First-principles data

Zr-Au compound ZrAu7 (Fm-3m) | HSE06 | density of states within about 0.2 eV of the Fermi level 0.475 states/eV per atom
ZnSbSe2I (C2/m) | HSE06 | density 5.779 g/cm³ | mean distance to the nearest neighbour 2.634 Å | lattice constant a 13.34 Å | lattice constant b 4.002 Å | lattice constant c 10.16 Å | β of the conventional cell 91.09 °
NbMnGaC (P-6m2) | TM (remark: doubtful: it includes the strain energy of another functional's geometry) | energy of formation -0.4 eV/atom
tetragonal CHN (I4mm), at 3 GPa | r2SCAN+rVV10 | mean electron mass 1.14 m_e
In3GaAs4 (I4/mmm), -1.6% biaxial strain in the (001) plane | r2SCAN | volume 22 Å³/atom
ordered Si0.5Ge0.5 (P6_3mc) | PBEsol | elastic Debye temperature 453.2 K
mercury aluminum gallium telluride (Hg2Al3GaTe8) (C2) | LAK (remark: doubtful: it includes the strain energy of another functional's geometry) | energy of formation -0.4 eV/atom
Sn4Ge4SeSTe6 (Pm), +2% biaxial strain in the (001) plane | HSE06 | longest distance from Sn to its first shell of neighbours 3.333 Å | strain normal to the (001) plane -4.663 %
chromium molybdenum nitride (CrMoN2) (Cm) | MACE-MPA-0 (machine-learned potential) | elastic Debye temperature 632.6 K
Hf4C2AsS (P-6m2), -0.5% uniaxial strain along [0001] | PBEsol | density of states within about 0.2 eV of the Fermi level 0.332 states/eV per atom | energy relative to the unstrained cell 0.276 meV/atom | uniaxial stress, positive in tension -1.237 GPa
strontium calcium rhodium oxide (SrCaRh2O6) (C2/m) | r2SCAN (remark: doubtful: two programs disagree under PBEsol) | lattice constant c 14.78 Å
MgGeO3 (P2_1/m) | r2SCAN+D3(BJ) | hole mass (harmonic mean over directions) 3.563 m_e
Sb3S3O2 (I4/mmm), -1.5% biaxial strain in the (001) plane | rev-vdW-DF2 (remark: doubtful: the gap is so narrow that the bands may be crossed or inverted) | calculated smallest direct gap 0.035 eV
Ti2PtNiSi2 (R3m) | B3LYP | calculated band gap 1.8 eV
In4PbGe3Te4 (Pm), +2.25% biaxial strain in the (001) plane | rVV10 | volume 36 Å³/atom
Tb2O3 (P-3m1), +2% biaxial strain in the (0001) plane | HSE12s | net moment 2.4 μB/atom